With DFT (r2SCAN), we obtain for AsP2O7 [P1] a hole effective mass at 6° from the a axis of 2.8 m0, an effective hole mass along a direction tilted 2° from the normal to the a–b plane of 4.9 m0 and a hole effective mass at 6° from the normal to the ac plane of 29 m0.
With DFT (r2SCAN), we obtain for La3InAl2 [P-3m1] a mean Bader charge on lanthanum atoms of 1.13 e, a mean Bader charge on indium atoms of -1.13 e and a mean Bader charge on aluminum atoms of -1.13 e.
With DFT (r2SCAN), we obtain for Mg2Pd6H [Fm-3m] an interband contribution to ε_2 at 0.5 eV of 31, an interband contribution to ε_2 at 0.75 eV of 23, an interband contribution to ε_2 at 1 eV of 35, an interband contribution to ε_2 at 1.25 eV of 21, an interband contribution to ε_2 at 1.5 eV of 15 and an interband contribution to ε_2 at 2 eV of 15.
Calculations on β-LaS2 with DFT (r2SCAN) yield a zz component of the La electric-field-gradient tensor in its principal axis system of 6.65 ×10²¹ V/m², a η of the EFG at La of 0.91, a magnitude of C_Q(La) of 33.1 MHz and a highest nuclear quadrupole resonance frequency of lanthanum of 6.47 MHz.
Calculations on Sc2Ru4Ga3 [C2/m] with DFT (r2SCAN) yield an ε′(633 nm) of 3.5 and an ε″(633 nm) of 20.
Calculations on 1T-SnSeS with r2SCAN+rVV10 yield a sulfur 3p band centre (filled states only, valence band top at zero) of -2.22 eV.
With DFT (r2SCAN), we obtain for Mn2Pd3Au6 [C2/m] a d ln M/d ln V of 0.24 and a bulk modulus of 152 GPa.
Calculations on SnRuSe [P2_1/c] with DFT (r2SCAN) yield a N(E_F) including spin-orbit coupling of 0.68 per eV per atom.
Calculations on Co2MnPaO6 [P1] with r2SCAN+U yield a saturation magnetisation μ_0M_s of 0.40 T.
With r2SCAN+rVV10, we obtain for In2TeSe4 [I4/m] a mean Bader atomic volume of indium of 19.0 Å3, a mean Bader atomic volume of tellurium of 34.2 Å3 and a mean Bader atomic volume of selenium of 31.8 Å3.
Calculations on Ta3CrGa2C2 [P3m1] with DFT (r2SCAN) yield a zz component of the Cr electric-field-gradient tensor in its principal axis system of 0.44 ×10²¹ V/m², a η of the EFG at Cr of 0.00, a magnitude of C_Q(Cr) of 1.58 MHz and a highest nuclear quadrupole resonance frequency of chromium of 0.791 MHz.
Calculations on Y2RhPd [P4/mmm] with DFT (r2SCAN) yield an elastic constant C11 of 155 GPa, an elastic constant C12 of 82.0 GPa, an elastic constant C13 of 83.3 GPa, an elastic constant C33 of 149 GPa, an elastic constant C44 of 33.5 GPa and an elastic constant C66 of 40.0 GPa.